Relaxed structures from a DFT study of these cases:
- C on Si's site with added F near the interface of nitrided SiO2 on the polar faces of 4H-SiC
- C on Si's site near the interface of nitrided SiO2 on the polar faces of 4H-SiC

They can include metastable forms and reference structures, such as a clean host or a free molecule. Learned potentials proposed many of the starting structures, and made any amorphous part.

A periodic cell (C84FH3N13O62Si121, charge +2, net moment 1 μB), relaxed in r2SCAN:
284
Lattice="11.0972 0 0 -0.4268 11.089 0 -0.4669 -0.38 26.8402" pbc="T T T"
C 7.98 0.704 0.531
C 2.018 2.06 0.708
C 6.33 6.516 0.744
C 3.275 7.28 0.669
C 0.209 7.943 0.665
C 10.122 2.942 0.785
N 4.999 1.378 0.914
C 1.209 5.056 0.851
N 8.37 8.787 0.881
N 5.4 9.57 0.857
N 2.445 10.254 0.933
N 10.537 10.972 0.889
N 7.085 3.609 0.963
N 4.185 4.283 0.965
N 9.24 5.826 1.001
Si 7.099 10.014 1.234
Si 1.569 0.33 1.341
Si 9.719 1.14 1.288
Si 6.676 1.902 1.332
Si 3.75 2.588 1.343
Si 5.023 7.864 1.268
Si 1.99 8.565 1.319
Si 10.04 9.295 1.277
Si 4.135 10.763 1.343
Si 0.756 3.331 1.409
Si 8.767 4.134 1.414
Si 5.832 4.775 1.422
Si 2.937 5.508 1.411
Si -0.165 6.245 1.447
Si 8.043 7.08 1.394
C 1.572 0.378 3.236
C 9.676 1.133 3.2
C 6.705 1.856 3.232
C 3.709 2.593 3.246
C 4.985 7.773 3.187
C 1.99 8.494 3.215
C 10.119 9.236 3.197
C 7.121 10.028 3.175
C 4.138 10.733 3.237
C 0.738 3.336 3.279
C 8.821 4.087 3.288
C 5.848 4.83 3.293
C 2.876 5.563 3.281
C -0.127 6.287 3.301
C 7.97 7.057 3.272
Si 6.692 8.3 3.848
Si 3.706 9.01 3.848
Si 0.714 9.741 3.848
Si 8.827 10.489 3.826
Si 6.27 0.142 3.863
Si 3.284 0.872 3.865
Si 0.29 1.607 3.858
Si 8.399 2.352 3.874
Si 5.424 3.09 3.88
Si 2.448 3.829 3.892
Si 10.536 4.561 3.899
Si 7.549 5.327 3.909
Si 4.575 6.062 3.893
Si 1.583 6.781 3.886
Si 9.683 7.534 3.886
C 8.826 10.477 5.744
C 6.268 0.137 5.777
C 3.289 0.876 5.763
C 0.29 1.61 5.753
C 8.406 2.347 5.779
C 5.437 3.096 5.773
C 2.442 3.835 5.78
C 10.534 4.571 5.781
C 7.55 5.323 5.798
C 4.571 6.064 5.79
C 1.577 6.782 5.781
C 9.678 7.529 5.777
C 6.685 8.282 5.766
C 3.702 9.003 5.763
C 0.718 9.733 5.753
Si 1.578 0.379 6.34
Si 9.685 1.107 6.371
Si 6.702 1.858 6.408
Si 3.735 2.606 6.372
Si 0.723 3.343 6.366
Si 8.825 4.082 6.394
Si 5.847 4.825 6.411
Si 2.867 5.56 6.402
Si -0.138 6.296 6.39
Si 7.969 7.047 6.405
Si 4.986 7.784 6.407
Si 1.996 8.501 6.383
Si 10.105 9.247 6.373
Si 7.117 9.997 6.397
Si 4.132 10.73 6.389
C 1.581 0.377 8.228
C 3.752 2.614 8.249
C 0.716 3.35 8.245
C 9.692 1.096 8.273
C 6.702 1.857 8.313
C 8.822 4.082 8.278
C 5.844 4.827 8.31
C 2.866 5.562 8.299
C -0.146 6.299 8.28
C 7.972 7.047 8.309
C 4.98 7.785 8.312
C 1.986 8.495 8.287
C 10.106 9.242 8.274
C 7.111 9.997 8.307
C 4.121 10.729 8.31
Si 2.038 2.12 8.789
Si 2.398 10.218 8.849
Si -0.535 10.954 8.833
Si 7.989 0.627 8.936
Si 4.986 1.373 8.933
Si 10.098 2.837 8.854
Si 7.124 3.594 8.933
Si 4.143 4.333 8.942
Si 1.152 5.089 8.887
Si 9.254 5.801 8.925
Si 6.263 6.554 8.941
Si 3.276 7.282 8.943
Si 0.275 8.005 8.921
Si 8.398 8.773 8.927
Si 5.398 9.503 8.952
C 2.139 2.39 10.584
C 10.107 2.836 10.716
C 0.071 -0.145 10.765
C 8.045 0.633 10.845
C 4.983 1.38 10.848
C 7.133 3.601 10.835
C 1.148 5.13 10.774
C 9.253 5.8 10.835
C 6.264 6.575 10.845
C 0.252 7.996 10.849
C 8.405 8.804 10.837
C 2.24 10.272 10.783
C 4.156 4.366 10.868
C 3.258 7.306 10.866
C 5.348 9.527 10.87
C 1.466 -0.107 11.129
Si 0.721 3.363 11.194
Si 8.857 4.062 11.445
Si 7.98 7.055 11.45
Si 9.791 1.154 11.464
Si 6.719 1.877 11.459
Si 3.73 2.637 11.505
Si 5.872 4.845 11.491
Si 2.835 5.559 11.506
Si -0.152 6.27 11.502
Si 4.968 7.778 11.513
Si 1.923 8.449 11.514
Si 10.114 9.222 11.499
Si 7.096 10.023 11.476
Si 4.062 10.783 11.511
F 1.684 0.708 12.188
C 0.751 3.279 12.934
C 6.685 1.892 13.327
C 7.989 7.071 13.315
C 9.758 1.17 13.353
C 3.667 2.611 13.441
C 8.899 4.056 13.364
C 5.895 4.845 13.399
C 2.814 5.527 13.438
C -0.142 6.263 13.446
C 4.95 7.743 13.432
C 1.937 8.527 13.395
C 10.122 9.328 13.406
C 7.096 10.023 13.361
C 4.072 10.745 13.415
Si 8.414 2.361 13.937
Si 2.209 3.768 13.937
Si -0.385 4.408 13.918
Si 7.651 5.336 13.94
Si 6.25 0.179 13.988
Si 5.436 3.145 14.03
Si 9.662 7.583 13.992
Si 6.685 8.275 13.995
Si 3.66 8.992 13.972
Si 8.802 10.559 13.964
Si 0.311 1.885 14.111
Si 4.546 5.977 14.075
Si 1.546 6.732 14.116
Si 3.348 0.926 14.238
Si 0.687 9.719 14.241
C 1.527 0.46 14.322
C 0.697 3.432 15.258
H 6.7 8.266 15.474
O 8.454 2.183 15.572
O 7.929 5.447 15.552
O 3.453 8.919 15.589
O 8.609 10.728 15.6
N 6.369 0.427 15.725
O 4.541 5.687 15.707
N 9.494 7.76 15.7
O 3.768 1.024 15.811
N 5.466 3.146 15.783
N 1.611 6.748 15.891
N 0.726 9.331 15.941
Si 7.994 0.751 16.229
H 0.674 3.443 16.345
Si 5.204 1.526 16.397
Si 2.146 8.359 16.377
Si 8.963 6.3 16.462
O 10.326 5.415 16.721
Si 5.025 4.523 16.765
Si 10.44 8.718 16.797
Si 0.587 6.199 17.224
O 6.117 5.206 17.746
O 7.977 0.878 17.8
O 3.915 3.927 17.823
O 8.218 6.779 17.777
O 0.002 7.617 17.793
O 2.641 8.285 17.881
O 9.721 9.652 17.892
O 5.086 1.608 18.008
O 1.155 5.597 18.634
Si 6.872 6.374 18.568
O 5.962 7.705 18.703
O 0.315 0.619 18.809
Si 4.041 2.612 18.789
O 2.595 1.913 18.923
Si 7.642 0.412 19.313
O 2.075 10.353 19.317
O 6.056 10.359 19.342
Si 10.019 10.473 19.256
Si 2.497 8.798 19.401
Si 1.766 0.692 19.541
O 9.033 -0.186 19.84
Si 5.56 8.858 19.771
O 7.436 5.83 19.968
O 3.972 8.787 20.045
O 10.149 6.211 20.139
Si 0.689 6.336 20.055
O 1.455 7.788 20.132
O 7.404 1.765 20.155
O 4.598 2.893 20.264
O -0.363 9.794 20.576
Si 8.807 5.533 20.782
O 8.926 3.908 20.892
O 1.477 0.828 21.143
O 6.275 8.452 21.153
Si 7.917 2.727 21.369
O 1.199 5.596 21.407
Si 5.124 2.647 21.771
Si 0.235 10.672 21.829
O 6.55 3.398 21.942
O 5.415 1.09 22.143
O 8.58 6.166 22.241
O 7.614 10.434 22.179
O 8.656 1.848 22.515
Si 6.62 9.218 22.518
O 10.554 0.08 22.761
O 3.987 3.137 22.792
O 1.271 9.896 22.805
Si 8.996 0.342 23.005
Si 1.298 5.769 23.006
O 5.302 9.817 23.228
O 2.354 6.918 23.434
Si 5.273 0.244 23.517
Si 7.727 6.63 23.508
O 7.329 8.181 23.492
O 1.824 4.377 23.606
O 6.396 5.717 23.669
O -0.097 6.141 23.726
O 3.719 0.226 23.883
Si 3.186 3.669 24.074
Si 2.037 10.357 24.162
O 8.655 0.027 24.578
O 4.586 7.325 24.718
O 6.147 0.867 24.757
O 4.2 4.69 24.819
Si 5.298 5.868 24.829
O 8.633 6.544 24.828
Si 2.989 7.53 24.775
O 2.562 9.056 24.945
O 1.498 0.128 25.128
O 2.658 2.53 25.096
Si 10.125 6.054 25.078
O -0.057 2.164 25.199
O 8.258 2.383 25.343
Si 7.604 0.873 25.489
O 9.985 4.476 25.459
Si 1.418 1.651 25.67
Si 9.729 2.916 25.801
O 2.516 6.697 26.113
O -0.277 7.156 26.108
O 6.143 5.877 26.208
H 0.788 4.678 26.601

A periodic cell (C84FH3N13O62Si121, charge +3), relaxed in r2SCAN:
284
Lattice="11.0972 0 0 -0.4268 11.089 0 -0.4669 -0.38 26.8402" pbc="T T T"
C 7.976 0.714 0.522
C 3.264 7.273 0.642
C 0.215 7.939 0.643
C 2.012 2.069 0.704
C 6.319 6.521 0.733
C 10.117 2.952 0.778
C 1.203 5.06 0.846
N 5.397 9.582 0.85
N 4.995 1.389 0.907
N 8.372 8.796 0.876
N 2.445 10.268 0.928
N 10.533 10.981 0.883
N 7.08 3.62 0.958
N 4.178 4.29 0.962
N 9.233 5.837 0.998
Si 7.098 10.029 1.22
Si 1.566 0.344 1.332
Si 9.711 1.152 1.275
Si 6.672 1.912 1.321
Si 3.743 2.594 1.335
Si 5.022 7.885 1.263
Si 1.991 8.591 1.312
Si 10.037 9.312 1.268
Si 4.135 10.779 1.334
Si 0.75 3.335 1.401
Si 8.763 4.142 1.406
Si 5.824 4.778 1.419
Si 2.929 5.504 1.41
Si -0.17 6.244 1.444
Si 8.043 7.092 1.39
C 1.571 0.385 3.228
C 9.673 1.141 3.187
C 6.701 1.866 3.223
C 3.705 2.601 3.24
C 4.979 7.778 3.175
C 1.992 8.496 3.197
C 10.12 9.239 3.185
C 7.12 10.035 3.163
C 4.138 10.743 3.228
C 0.735 3.345 3.273
C 8.819 4.097 3.282
C 5.843 4.836 3.291
C 2.871 5.569 3.28
C -0.131 6.294 3.298
C 7.963 7.064 3.268
Si 6.69 8.313 3.847
Si 3.704 9.026 3.849
Si 0.709 9.752 3.842
Si 8.822 10.502 3.819
Si 6.269 0.155 3.858
Si 3.282 0.883 3.861
Si 0.284 1.619 3.85
Si 8.392 2.365 3.867
Si 5.415 3.098 3.883
Si 2.442 3.835 3.895
Si 10.533 4.567 3.902
Si 7.542 5.335 3.909
Si 4.569 6.069 3.893
Si 1.579 6.788 3.888
Si 9.679 7.542 3.887
C 0.286 1.616 5.738
C 0.718 9.731 5.733
C 8.827 10.483 5.731
C 6.273 0.146 5.764
C 3.291 0.882 5.752
C 8.4 2.359 5.764
C 5.425 3.101 5.779
C 2.44 3.841 5.784
C 10.537 4.576 5.785
C 7.544 5.331 5.795
C 4.568 6.071 5.786
C 1.577 6.793 5.781
C 9.676 7.537 5.777
C 6.682 8.29 5.76
C 3.702 9.012 5.755
Si 1.577 0.377 6.319
Si 9.681 1.119 6.361
Si 6.701 1.865 6.406
Si 3.724 2.605 6.39
Si 0.727 3.34 6.378
Si 8.824 4.089 6.394
Si 5.841 4.829 6.418
Si 2.868 5.567 6.411
Si -0.135 6.303 6.4
Si 7.968 7.053 6.412
Si 4.985 7.788 6.413
Si 2 8.511 6.395
Si 10.108 9.255 6.38
Si 7.12 10.002 6.397
Si 4.141 10.738 6.386
C 1.576 0.371 8.173
C 9.679 1.116 8.245
C 6.699 1.87 8.304
C 3.723 2.609 8.28
C 0.723 3.342 8.265
C 8.816 4.098 8.271
C 5.83 4.831 8.313
C 2.863 5.573 8.299
C -0.141 6.312 8.283
C 7.968 7.059 8.31
C 4.977 7.792 8.31
C 1.994 8.517 8.295
C 10.11 9.262 8.278
C 7.115 10.005 8.3
C 4.136 10.741 8.287
Si -0.114 -0.098 8.833
Si 2.017 2.075 8.803
Si 7.988 0.635 8.933
Si 4.993 1.373 8.939
Si 10.085 2.847 8.854
Si 7.122 3.601 8.937
Si 1.155 5.088 8.896
Si 9.258 5.813 8.932
Si 0.286 8.025 8.94
Si 8.408 8.787 8.942
Si 2.419 10.25 8.858
Si 4.127 4.329 8.956
Si 6.259 6.557 8.951
Si 3.274 7.294 8.963
Si 5.405 9.508 8.954
C 0.107 -0.031 10.746
C 1.98 1.85 10.693
C 10.075 2.852 10.708
C 8.04 0.64 10.835
C 5.005 1.38 10.843
C 7.128 3.61 10.829
C 1.154 5.05 10.766
C 9.259 5.815 10.83
C 6.254 6.567 10.847
C 8.44 8.831 10.843
C 2.261 10.397 10.781
C 1.587 0.396 10.866
C 4.094 4.3 10.871
C 3.24 7.325 10.877
C 0.271 8.007 10.85
C 5.36 9.525 10.865
Si 0.714 3.256 11.18
Si 9.789 1.165 11.442
Si 8.85 4.082 11.444
Si 6.721 1.885 11.459
Si 3.672 2.535 11.502
Si 5.838 4.824 11.492
Si 2.816 5.556 11.509
Si -0.132 6.266 11.495
Si 7.988 7.076 11.452
Si 4.958 7.78 11.519
Si 1.92 8.57 11.512
Si 10.189 9.319 11.492
Si 7.107 10.028 11.477
Si 4.066 10.79 11.495
F 1.563 0.245 12.719
C 0.768 3.242 12.919
C 9.762 1.172 13.343
C 6.693 1.893 13.323
C 7.995 7.075 13.312
C 3.667 2.586 13.436
C 8.905 4.059 13.353
C 5.892 4.839 13.391
C 2.816 5.516 13.435
C -0.13 6.26 13.431
C 4.954 7.741 13.436
C 1.939 8.535 13.417
C 10.147 9.338 13.424
C 7.109 10.024 13.36
C 4.088 10.741 13.416
Si 8.42 2.364 13.934
Si 2.208 3.756 13.934
Si -0.372 4.41 13.896
Si 7.652 5.339 13.934
Si 6.261 0.177 13.99
Si 5.436 3.139 14.027
Si 9.672 7.591 13.99
Si 6.69 8.278 13.999
Si 3.66 8.991 13.99
Si 8.818 10.562 13.969
Si 0.303 1.905 14.125
Si 4.543 5.975 14.078
Si 1.552 6.734 14.119
C 1.556 0.449 14.217
Si 3.383 0.919 14.262
Si 0.693 9.692 14.326
C 0.692 3.437 15.248
O 7.921 5.441 15.544
H 6.708 8.273 15.478
O 8.461 2.191 15.568
O 3.457 8.905 15.608
O 8.622 10.739 15.603
N 6.38 0.432 15.724
O 4.542 5.683 15.706
N 9.506 7.743 15.701
O 3.771 1.014 15.835
N 5.46 3.143 15.776
N 1.613 6.723 15.893
N 0.738 9.309 16.008
Si 8.005 0.758 16.231
H 0.655 3.476 16.333
Si 5.215 1.525 16.407
Si 2.156 8.327 16.402
Si 8.965 6.283 16.457
O 10.322 5.39 16.713
Si 5.021 4.519 16.766
Si 10.445 8.684 16.827
Si 0.586 6.166 17.225
O 6.112 5.197 17.75
O 7.983 0.883 17.802
O 3.907 3.916 17.816
O 8.219 6.761 17.771
O -0.005 7.572 17.815
O 2.665 8.223 17.9
O 9.704 9.613 17.911
O 5.106 1.615 18.015
O 1.156 5.561 18.634
Si 6.872 6.367 18.567
O 5.966 7.7 18.699
O 0.32 0.587 18.799
Si 4.04 2.606 18.787
O 2.605 1.881 18.908
Si 7.645 0.412 19.314
O 2.074 10.318 19.299
O 6.062 10.355 19.339
Si 10.016 10.454 19.26
Si 2.508 8.768 19.408
Si 1.775 0.66 19.525
O 9.037 -0.179 19.845
Si 5.567 8.853 19.768
O 7.437 5.831 19.971
Si 0.694 6.313 20.049
O 10.154 6.198 20.145
O 1.464 7.762 20.142
O 3.981 8.78 20.059
O 7.397 1.76 20.16
O 4.583 2.899 20.265
O -0.369 9.776 20.583
Si 8.808 5.529 20.78
O 8.922 3.906 20.897
O 1.493 0.802 21.129
O 6.289 8.45 21.15
Si 7.913 2.725 21.369
O 1.204 5.568 21.403
Si 5.117 2.648 21.766
Si 0.237 10.662 21.824
O 6.544 3.394 21.945
O 5.397 1.088 22.138
O 8.586 6.165 22.244
O 7.617 10.437 22.185
O 8.653 1.852 22.521
Si 6.622 9.22 22.513
O 10.563 0.089 22.757
O 3.987 3.143 22.796
O 1.266 9.887 22.813
Si 9.005 0.347 22.999
Si 1.306 5.761 22.993
O 5.3 9.815 23.223
O 2.366 6.912 23.421
Si 5.268 0.241 23.508
Si 7.732 6.639 23.503
O 7.324 8.185 23.498
O 1.825 4.382 23.629
O 6.405 5.719 23.675
O -0.082 6.153 23.722
O 3.718 0.216 23.899
Si 3.191 3.669 24.076
Si 2.029 10.355 24.163
O 8.667 0.039 24.579
O 6.146 0.868 24.748
O 4.584 7.324 24.739
O 4.204 4.691 24.831
Si 5.301 5.867 24.824
O 8.642 6.56 24.829
Si 2.989 7.534 24.757
O 2.544 9.049 24.957
O 1.494 0.127 25.135
O 2.665 2.53 25.102
Si 10.129 6.057 25.058
O -0.057 2.172 25.195
O 8.252 2.398 25.341
Si 7.603 0.883 25.47
O 9.989 4.488 25.46
Si 1.417 1.655 25.66
Si 9.727 2.924 25.789
O 2.513 6.691 26.11
O -0.267 7.174 26.101
O 6.146 5.89 26.211
H 0.785 4.681 26.596

A periodic cell (C84FH3N13O62Si121, charge -1), relaxed in r2SCAN:
284
Lattice="11.0972 0 0 -0.4268 11.089 0 -0.4669 -0.38 26.8402" pbc="T T T"
C 7.971 0.705 0.533
C 2.009 2.063 0.709
C 3.271 7.29 0.686
C 0.193 7.953 0.677
C 10.113 2.944 0.789
C 6.325 6.52 0.753
N 4.989 1.381 0.911
C 1.2 5.064 0.854
N 8.356 8.788 0.877
N 5.389 9.568 0.856
N 2.434 10.253 0.93
N 10.526 10.974 0.885
N 7.076 3.612 0.962
N 4.177 4.289 0.964
N 9.232 5.829 0.998
Si 7.087 10.01 1.248
Si 9.711 1.138 1.299
Si 6.664 1.906 1.343
Si 5.011 7.856 1.278
Si 1.979 8.553 1.322
Si 10.027 9.291 1.286
Si 1.56 0.327 1.351
Si 3.742 2.593 1.355
Si 0.748 3.339 1.417
Si 8.758 4.14 1.424
Si 5.824 4.78 1.433
Si 2.929 5.519 1.421
Si 8.031 7.08 1.403
Si 4.123 10.76 1.352
Si -0.175 6.255 1.457
C 1.56 0.38 3.235
C 9.662 1.137 3.198
C 6.691 1.86 3.233
C 3.697 2.596 3.247
C 4.977 7.776 3.192
C 1.977 8.497 3.215
C 10.104 9.24 3.195
C 7.11 10.031 3.176
C 4.127 10.735 3.235
C 0.728 3.341 3.279
C 8.81 4.092 3.289
C 5.837 4.832 3.297
C 2.867 5.566 3.285
C -0.138 6.292 3.305
C 7.961 7.06 3.274
Si 8.818 10.49 3.838
Si 6.259 0.143 3.873
Si 3.274 0.873 3.875
Si 0.278 1.611 3.864
Si 8.386 2.357 3.882
Si 5.409 3.093 3.897
Si 2.437 3.832 3.906
Si 10.526 4.566 3.912
Si 7.537 5.332 3.922
Si 4.565 6.066 3.906
Si 1.574 6.786 3.899
Si 9.671 7.54 3.899
Si 6.681 8.301 3.86
Si 3.694 9.009 3.857
Si 0.702 9.735 3.852
C 0.275 1.614 5.743
C 0.705 9.729 5.738
C 8.815 10.482 5.743
C 6.259 0.142 5.773
C 3.277 0.877 5.76
C 8.389 2.356 5.773
C 5.414 3.097 5.785
C 2.43 3.837 5.786
C 10.524 4.575 5.785
C 7.534 5.329 5.801
C 4.561 6.068 5.791
C 1.568 6.787 5.784
C 9.668 7.537 5.783
C 6.675 8.287 5.766
C 3.693 9.008 5.761
Si 1.56 0.37 6.333
Si 9.669 1.116 6.377
Si 6.687 1.862 6.42
Si 3.709 2.601 6.408
Si 0.711 3.342 6.383
Si 8.811 4.088 6.405
Si 5.829 4.827 6.432
Si 2.858 5.565 6.419
Si -0.147 6.305 6.406
Si 7.958 7.054 6.422
Si 4.975 7.79 6.423
Si 1.987 8.509 6.4
Si 10.098 9.258 6.394
Si 7.107 10.002 6.411
Si 4.124 10.735 6.406
C 1.558 0.362 8.178
C 9.67 1.113 8.256
C 6.687 1.864 8.306
C 3.708 2.602 8.287
C 0.708 3.345 8.251
C 8.805 4.093 8.273
C 5.821 4.823 8.318
C 2.859 5.566 8.296
C -0.151 6.308 8.28
C 7.96 7.053 8.312
C 4.972 7.788 8.311
C 1.983 8.506 8.286
C 10.1 9.259 8.288
C 7.104 10.001 8.305
C 4.118 10.736 8.3
Si 1.989 2.071 8.808
Si -0.124 -0.1 8.856
Si 7.973 0.634 8.944
Si 10.076 2.848 8.862
Si 7.109 3.595 8.947
Si 1.146 5.088 8.891
Si 9.248 5.81 8.934
Si 0.277 8.02 8.946
Si 8.394 8.784 8.948
Si 2.394 10.239 8.88
Si 4.979 1.372 8.966
Si 4.113 4.32 8.977
Si 6.248 6.553 8.957
Si 3.266 7.291 8.962
Si 5.39 9.508 8.974
C 1.91 1.856 10.652
C 10.066 2.851 10.71
C 1.155 5.057 10.748
C 0.076 -0.046 10.797
C 8.028 0.637 10.837
C 7.123 3.603 10.835
C 9.256 5.808 10.827
C 6.254 6.556 10.847
C 8.428 8.82 10.84
C 2.213 10.348 10.777
C 1.522 0.368 10.917
C 5.007 1.378 10.852
C 4.092 4.294 10.881
C 3.241 7.322 10.866
C 0.264 7.996 10.851
C 5.357 9.522 10.874
Si 0.716 3.259 11.167
Si 9.773 1.162 11.447
Si 8.848 4.075 11.442
Si 7.988 7.067 11.445
Si 6.71 1.876 11.471
Si 5.832 4.811 11.493
Si 2.824 5.55 11.5
Si -0.129 6.257 11.486
Si 4.962 7.778 11.511
Si 1.924 8.562 11.509
Si 10.175 9.302 11.494
Si 7.102 10.023 11.479
Si 3.628 2.488 11.583
Si 4.029 10.794 11.556
F 3.042 0.88 12.373
C 0.791 3.276 12.894
C 9.77 1.178 13.329
C 6.705 1.889 13.344
C 8.919 4.061 13.35
C 8.015 7.073 13.307
C 5.924 4.846 13.398
C 2.821 5.543 13.421
C -0.123 6.261 13.421
C 4.977 7.722 13.426
C 1.964 8.542 13.407
C 10.157 9.33 13.408
C 7.146 10.02 13.363
C 4.182 10.686 13.503
C 3.729 2.714 13.564
Si 8.445 2.36 13.922
Si 2.229 3.782 13.945
Si -0.344 4.388 13.879
Si 7.673 5.341 13.918
Si 8.855 10.565 13.948
Si 6.293 0.155 14.008
Si 0.399 1.837 14.035
Si 9.698 7.596 13.962
Si 6.709 8.274 13.977
Si 3.699 8.978 13.99
Si 5.463 3.159 14.054
Si 4.557 5.967 14.054
Si 1.562 6.75 14.081
C 1.527 0.462 14.204
Si 3.326 0.917 14.205
Si 0.731 9.806 14.223
C 0.716 3.43 15.215
O 7.923 5.45 15.543
H 6.723 8.259 15.459
O 8.495 2.2 15.567
O 3.5 8.824 15.611
O 8.65 10.736 15.595
O 4.554 5.662 15.698
N 9.52 7.742 15.686
N 6.425 0.422 15.751
O 3.797 1.008 15.814
N 5.539 3.135 15.819
N 1.616 6.702 15.88
N 0.761 9.294 15.937
Si 8.045 0.767 16.21
H 0.679 3.469 16.303
Si 2.149 8.319 16.348
Si 5.223 1.504 16.38
Si 8.973 6.295 16.436
Si 5.041 4.502 16.747
O 10.31 5.389 16.742
Si -0.608 8.694 16.767
Si 0.59 6.168 17.191
O 8.051 0.89 17.797
O 3.926 3.913 17.822
O 6.102 5.205 17.765
O 8.223 6.773 17.761
O 0.007 7.58 17.795
O 2.642 8.238 17.872
O 9.751 9.614 17.888
O 5.107 1.586 18.012
Si 6.876 6.378 18.539
O 1.151 5.573 18.628
O 5.969 7.713 18.691
O 0.295 0.616 18.829
Si 4.052 2.587 18.758
O 2.6 1.897 18.921
Si 10.019 10.442 19.238
Si 7.665 0.403 19.277
O 2.056 10.333 19.299
O 6.06 10.367 19.316
Si 2.494 8.78 19.365
Si 1.764 0.677 19.519
Si 5.556 8.87 19.74
O 9.027 -0.237 19.838
O 7.43 5.848 19.96
Si 0.686 6.334 20.022
O 3.97 8.801 20.025
O 10.143 6.215 20.14
O 1.464 7.779 20.134
O 7.421 1.742 20.152
O 4.588 2.869 20.255
O -0.366 9.779 20.58
Si 8.8 5.535 20.761
O 8.916 3.907 20.875
O 1.491 0.811 21.133
O 6.264 8.473 21.134
Si 7.917 2.718 21.352
O 1.181 5.6 21.396
Si 5.117 2.632 21.752
Si 0.235 10.666 21.816
O 6.545 3.383 21.927
O 5.414 1.078 22.141
O 8.57 6.144 22.234
O 7.612 10.438 22.191
O 8.658 1.854 22.512
Si 6.616 9.217 22.504
O 10.555 0.086 22.751
O 3.988 3.123 22.787
O 1.262 9.895 22.809
Si 8.998 0.348 23.005
Si 1.282 5.771 22.991
O 5.302 9.811 23.23
O 2.333 6.92 23.433
Si 5.274 0.239 23.517
Si 7.718 6.615 23.497
O 7.322 8.168 23.466
O 1.822 4.375 23.579
O 6.385 5.708 23.665
O -0.11 6.128 23.725
O 3.719 0.222 23.882
Si 3.179 3.666 24.059
Si 2.032 10.356 24.163
O 8.659 0.033 24.579
O 4.575 7.321 24.683
O 6.15 0.862 24.752
O 4.192 4.686 24.802
Si 5.287 5.869 24.829
O 8.622 6.537 24.816
Si 2.977 7.52 24.78
O 2.562 9.055 24.937
O 1.496 0.133 25.122
O 2.643 2.531 25.081
Si 10.115 6.054 25.086
O -0.066 2.162 25.2
O 8.252 2.381 25.342
Si 7.603 0.869 25.501
O 9.972 4.472 25.452
Si 1.409 1.654 25.678
Si 9.721 2.916 25.813
O 2.516 6.694 26.108
O -0.296 7.15 26.106
O 6.125 5.88 26.203
H 0.781 4.693 26.604
